First-principles data

* cubic BN (F-43m) with C on 6.25% of the N sites (5.3×10²¹ cm⁻³), periodic array of neutral dopants, at the undoped r2SCAN lattice, no spin-orbit coupling: HSE06 on r2SCAN geometries (remark: not checked against measurements; the mass is rough, as the band is strongly mixed) band velocity relative to the undoped band's (corrected for the array's band folding, at the Fermi surface) 1
* α-Ga2O3 (R-3c) with Ge on 3.12% of the Ga sites (1.3×10²¹ cm⁻³), periodic array of neutral dopants, at the undoped r2SCAN lattice, no spin-orbit coupling: LAK on r2SCAN geometries (remark: not checked against measurements) band velocity relative to the undoped band's (corrected for the array's band folding, at the Fermi surface) 1, spectral weight kept by the unfolded band (at the Fermi surface) 95 %, share of the band on Ge (at the Fermi surface) 5.2 %, share of the band on the replaced atom before doping (at the Fermi surface) 1.7 %
* InN (P63mc) with C on 1.39% of the In sites (4.5×10²⁰ cm⁻³), periodic array of neutral dopants, at the undoped r2SCAN lattice, site symmetry m, no spin-orbit coupling: LAK on r2SCAN geometries (remark: not checked against measurements) band velocity relative to the undoped band's (corrected for the array's band folding, at the Fermi surface) 0.97, spectral weight kept by the unfolded band (at the Fermi surface) 91 %, share of the band on C (at the Fermi surface) 0.5 %, share of the band on the replaced atom before doping (at the Fermi surface) 0.6 %
* Zr-doped InGaZnO4 (R3m, 4% of In sites, 4.9×10²⁰ cm⁻³), non-SOC calculation, crystal with distinct Ga and Zn layers, ordered array of charge-neutral dopants, undoped lattice constants from r2SCAN: DFT (r2SCAN) (remark: not checked against measurements) band velocity relative to the undoped band's (corrected for the array's band folding, at the Fermi surface) 0.99, spectral weight kept by the unfolded band (at the Fermi surface) 99 %, share of the band on Zr (at the Fermi surface) 0.2 %, share of the band on the replaced atom before doping (at the Fermi surface) 1.2 %